[PBE0-D3(BJ)//ωB97X-D3(BJ)] gas-phase dissociative electron attachment e⁻ + SnCl3(SMe) → SnCl3 + SMe⁻ (remark: not checked against measurements): thermochemical reaction threshold ΔE(0 K) = 0.97 eV
[harmonic transition-state theory on optB88-vdW//rev-vdW-DF2] reaction W((CH3)3CN)2* → W(CH3C(CH2)(CH3)N)((CH3)3CN)* + H* on W(110) (remark: the same calculation in rev-vdW-DF2 missed its lab check on barriers; a ligand is bound by another atom than usual): 300 °C reverse rate constant per site at unit coverages, log10(k/s⁻¹) = 0.7